LaAgO2 [P63/mmc], holes / HSE06 + SOC / S at carrier concentration 1e+18 cm⁻³ and T = 300 K: 770 uV/K / S at carrier concentration 1e+19 cm⁻³ and T = 300 K: 572 uV/K / S at carrier concentration 1e+20 cm⁻³ and T = 300 K: 374 uV/K / S at carrier concentration 1e+21 cm⁻³ and T = 300 K: 175 uV/K
zirconium thallium carbide [P63/mmc, No. 194], n-type conduction / HSE06 + SOC / S at carrier concentration 1e+18 cm⁻³ and T = 300 K: 7 uV/K / S at carrier concentration 1e+19 cm⁻³ and T = 300 K: 7 uV/K / S at carrier concentration 1e+20 cm⁻³ and T = 300 K: 7 uV/K
14H-silicon carbide, hole transport / HSE06 + SOC / S at carrier concentration 1e+18 cm⁻³ and T = 300 K: 599 uV/K / S at carrier concentration 1e+19 cm⁻³ and T = 300 K: 401 uV/K / S at carrier concentration 1e+20 cm⁻³ and T = 300 K: 210 uV/K / S at carrier concentration 1e+21 cm⁻³ and T = 300 K: 69 uV/K
B4MgOs3 [Cmcm, No. 63], n-type conduction / r2SCAN + SOC (remark: The undoped crystal's own electrons and holes change the coefficient by 10 μV/K or more up to 10²¹ per cm³ at 300 K, up to 10²¹ at 600 K and up to 10²¹ at 900 K, and the second set's often at heavier doping and lower temperature too. Those values, of which some even have their sign reversed, hang on the overlap, and on giving electrons and holes the same relaxation time. r2SCAN can close a real gap. HSE06 gives these bands no gap) / S at carrier concentration 1e+19 cm⁻³ and T = 300 K: 2 uV/K / S at carrier concentration 1e+20 cm⁻³ and T = 300 K: 2 uV/K
Li4Ba3Sn8 [C2/m], holes / HSE06 + SOC / S at carrier concentration 1e+20 cm⁻³ and T = 300 K: -34 uV/K
O8Sn3Sr2 [C2/m, No. 12], hole transport / HSE06 + SOC / S at carrier concentration 1e+18 cm⁻³ and T = 300 K: 732 uV/K / S at carrier concentration 1e+19 cm⁻³ and T = 300 K: 534 uV/K / S at carrier concentration 1e+20 cm⁻³ and T = 300 K: 335 uV/K / S at carrier concentration 1e+21 cm⁻³ and T = 300 K: 141 uV/K
Mo2SSe2Te [P3m1, No. 156], n-type conduction / HSE06 + SOC / S at carrier concentration 1e+18 cm⁻³ and T = 300 K: 19 uV/K / S at carrier concentration 1e+21 cm⁻³ and T = 300 K: -6 uV/K
AlMnSi [Pnma, No. 62], hole transport / HSE06 + SOC / S at carrier concentration 1e+18 cm⁻³ and T = 300 K: 612 uV/K / S at carrier concentration 1e+19 cm⁻³ and T = 300 K: 415 uV/K / S at carrier concentration 1e+20 cm⁻³ and T = 300 K: 225 uV/K / S at carrier concentration 1e+21 cm⁻³ and T = 300 K: 79 uV/K
BiInS2 [C2/c], electrons / HSE06 + SOC / S at carrier concentration 1e+18 cm⁻³ and T = 300 K: -1 uV/K / S at carrier concentration 1e+19 cm⁻³ and T = 300 K: -1 uV/K / S at carrier concentration 1e+20 cm⁻³ and T = 300 K: -1 uV/K / S at carrier concentration 1e+21 cm⁻³ and T = 300 K: 0 uV/K
La2Li2Si3 [Cmcm, No. 63], hole transport / r2SCAN + SOC (remark: The undoped crystal's own electrons and holes change the coefficient by 10 μV/K or more up to 10²⁰ per cm³ at 300 K, up to 10²¹ at 600 K and up to 10²¹ at 900 K, and the second set's often at heavier doping and lower temperature too. Those values, of which some even have their sign reversed, hang on the overlap, and on giving electrons and holes the same relaxation time. r2SCAN can close a real gap) / S at carrier concentration 1e+18 cm⁻³ and T = 300 K: -14 uV/K / S at carrier concentration 1e+19 cm⁻³ and T = 300 K: -13 uV/K / S at carrier concentration 1e+20 cm⁻³ and T = 300 K: -4 uV/K
BiSbTe3 [P2/m], holes / HSE06 + SOC / S at carrier concentration 1e+21 cm⁻³ and T = 300 K: 31 uV/K
AsBBa3O3 [P63/mmc, No. 194], n-type conduction / r2SCAN + SOC / S at carrier concentration 1e+21 cm⁻³ and T = 300 K: -76 uV/K
CsHoS2 [R-3m, No. 166], hole transport / DFT-HSE06 / S at carrier concentration 1e+21 cm⁻³ and T = 300 K: 69 uV/K
Bi2CaO4 [C2/c, No. 15], hole transport / DFT-HSE06 / S at carrier concentration 1e+18 cm⁻³ and T = 300 K: 653 uV/K / S at carrier concentration 1e+19 cm⁻³ and T = 300 K: 455 uV/K / S at carrier concentration 1e+20 cm⁻³ and T = 300 K: 263 uV/K / S at carrier concentration 1e+21 cm⁻³ and T = 300 K: 94 uV/K
CaNa2O12P4 [P4/nbm, No. 125], hole transport / HSE06 + SOC / S at carrier concentration 1e+21 cm⁻³ and T = 300 K: 41 uV/K
GaGeSb [P-3m1, No. 164], hole transport / r2SCAN + SOC (remark: The undoped crystal's own electrons and holes change the coefficient by 10 μV/K or more up to 10²⁰ per cm³ at 300 K, up to 10²⁰ at 600 K and up to 10²⁰ at 900 K, and the second set's often at heavier doping and lower temperature too. Those values hang on the overlap, and on giving electrons and holes the same relaxation time. r2SCAN can close a real gap) / S at carrier concentration 1e+18 cm⁻³ and T = 300 K: 1 uV/K / S at carrier concentration 1e+19 cm⁻³ and T = 300 K: 3 uV/K
Ca3W2N6 [I4/mmm], electrons / r2SCAN + SOC (remark: The undoped crystal's own electrons and holes change the coefficient by 10 μV/K or more up to 10²⁰ per cm³ at 300 K, up to 10²¹ at 600 K and up to 10²¹ at 900 K, and the second set's often at heavier doping and lower temperature too. Those values, of which some even have their sign reversed, hang on the overlap, and on giving electrons and holes the same relaxation time. r2SCAN can close a real gap. HSE06 gives these bands no gap) / S at carrier concentration 1e+20 cm⁻³ and T = 300 K: 2 uV/K
N14P8Sr [Cmcm, No. 63], hole transport / HSE06 + SOC / S at carrier concentration 1e+18 cm⁻³ and T = 300 K: 621 uV/K / S at carrier concentration 1e+19 cm⁻³ and T = 300 K: 424 uV/K / S at carrier concentration 1e+20 cm⁻³ and T = 300 K: 233 uV/K / S at carrier concentration 1e+21 cm⁻³ and T = 300 K: 73 uV/K
CaSiZn [P63/mmc, No. 194], hole transport / HSE06 + SOC / S at carrier concentration 1e+20 cm⁻³ and T = 300 K: 7 uV/K
MgZn4S5 [P3m1], holes / r2SCAN + SOC / S at carrier concentration 1e+18 cm⁻³ and T = 300 K: 524 uV/K / S at carrier concentration 1e+19 cm⁻³ and T = 300 K: 329 uV/K / S at carrier concentration 1e+20 cm⁻³ and T = 300 K: 148 uV/K / S at carrier concentration 1e+21 cm⁻³ and T = 300 K: 54 uV/K
cubic F6InKRb2, hole transport / HSE06 + SOC / S at carrier concentration 1e+18 cm⁻³ and T = 300 K: 805 uV/K / S at carrier concentration 1e+19 cm⁻³ and T = 300 K: 607 uV/K / S at carrier concentration 1e+20 cm⁻³ and T = 300 K: 408 uV/K / S at carrier concentration 1e+21 cm⁻³ and T = 300 K: 209 uV/K
spinel germanium nitride, n-type conduction / HSE06 + SOC / S at carrier concentration 1e+18 cm⁻³ and T = 300 K: -449 uV/K / S at carrier concentration 1e+19 cm⁻³ and T = 300 K: -261 uV/K / S at carrier concentration 1e+20 cm⁻³ and T = 300 K: -105 uV/K / S at carrier concentration 1e+21 cm⁻³ and T = 300 K: -28 uV/K
barium zinc pyrophosphate [P-1, No. 2], hole transport / HSE06 + SOC (remark: The holes are so heavy that they may hop rather than move in bands, which the calculation assumes) / S at carrier concentration 1e+18 cm⁻³ and T = 300 K: 706 uV/K / S at carrier concentration 1e+19 cm⁻³ and T = 300 K: 508 uV/K / S at carrier concentration 1e+20 cm⁻³ and T = 300 K: 311 uV/K / S at carrier concentration 1e+21 cm⁻³ and T = 300 K: 119 uV/K
BaY2O4 [Pnma], electrons / r2SCAN + SOC / S at carrier concentration 1e+21 cm⁻³ and T = 300 K: -20 uV/K